Neutral antisite germanium on the zinc sublattice (GeZn) in ZnMgSrGe2 in No. 119 (relative to the pure elements, supercell of 25 atoms) was studied in mBEEF (remark: doubtful: it includes the strain energy of another functional's geometry), where its formation energy equals 0.81 eV. Within MACE-MPA-0 (machine-learned potential), Pd3V4Ti2 in No. 42 is found to have a shear modulus (Hill average) of 36.41 GPa, a Young's modulus (Hill average) of 100.6 GPa, a highest zone-centre vibration of the computed cell of 266.9 cm⁻¹, an energy of mixing from Ti2Pd and V2Pd in the I4/mmm structure of 39.74 meV/atom, a Poisson's ratio (Hill average) of 0.381 and a longitudinal speed of sound in a polycrystal of 4.963 km/s. Within optB88-vdW, the (100) surface of IrPt3 in P4/nmm (8.2 Å film) is found to have a density of states within about 0.2 eV of the Fermi level of 1.679 states/eV per atom. Sn2Cu3Ag3 in No. 99 was studied in r²SCAN, where its lattice constant a equals 4.114 Å and its lattice constant c equals 7.813 Å. The (110) face of TiSe in No. 62 (6.0 Å thin film) was studied in LDA (remark: doubtful: it includes the strain energy of another functional's geometry), where its surface energy equals 1.39 J/m². Within HSE06, the (110) face of HgRb2O2 in No. 139 (5.8 Å thin film) is found to have a surface energy of 0.14 J/m². Within MS-PBEl, rubidium-site barium (BaRb) in TlRbBr3 in No. 148 (1 out of 6) (remark: doubtful: the moment doesn't fit the electron count, so bands are partly filled on this k-mesh) is found to have a computed widest gap near the Fermi level of 2.060 eV and a computed gap between filled and empty levels of 0.000 eV. The (100) face of PbTe3 in No. 129 (11.2 Å thin film) was studied in HSE06, where its density of states within about 0.2 eV of the Fermi level equals 0.237 states/eV per atom.